First-principles data

At the HSE06 level, RuB (P-6m2) (+2% biaxial strain in the (10-10) plane) shows a volume of 10.1 A^3/atom.
According to PBEsol, monoclinic K<sub>2</sub>CaIBr<sub>3</sub> (#8) (+3% strain applied along the [010] axis) has a volume of 34.3 A^3/atom.
According to r²SCAN, cubic Tl<sub>3</sub>VSe<sub>4</sub> (#217) ((111) in-plane biaxial strain of +1.5%) has a volume of 30.3 A^3/atom.
At the r²SCAN level, rhombohedral Cd<sub>3</sub>Hg<sub>2</sub>S<sub>5</sub> (#160) shows a volume of 25.6 A^3/atom.
At the r²SCAN level, rhombohedral CsNa2RhCl6 (R-3) (4 GPa) shows a volume of 25.0 A^3/atom.
According to PET-MAD-S 1.6 (machine-learned potential), monoclinic MgCd<sub>2</sub>ZnSe<sub>4</sub> (#6) (at a pressure of 0.5 GPa) has a volume of 26.4 A^3/atom.
According to PBEsol, triclinic Ti<sub>2</sub>Sn<sub>2</sub>Te<sub>3</sub>SSe<sub>4</sub> (#1) has a volume of 30.2 A^3/atom.
At the PBEsol level, rhombohedral Ca<sub>2</sub>CuZn<sub>3</sub> (#166) shows a volume of 18.4 A^3/atom.
At the r²SCAN level, TaNb2W2V (Cmmm) shows a volume of 16.4 A^3/atom.
According to EAM (force field), Ta2TiCo9 (P-3m1) has a volume of 12.5 A^3/atom.
According to PBEsol, K2Ga2GeO6 (C2/m) (at 9 GPa) has a volume of 11.8 A^3/atom.
At the r²SCAN+rVV10 level, rhombohedral WMoTe<sub>4</sub> (#160) shows a volume of 25.9 A^3/atom.
At the r²SCAN level, tetragonal Rb<sub>2</sub>NaLiS<sub>2</sub> (#115) shows a volume of 25.9 A^3/atom.
At the LDA level, tetragonal CaNiSn (#129) shows a volume of 21.0 A^3/atom.
At the HSE06 level, rhombohedral SrPtCuZn (#160) shows a volume of 21.9 A^3/atom.
At the PBEsol level, Ba2Bi2O2TeS2 (C2/m) shows a volume of 26.3 A^3/atom.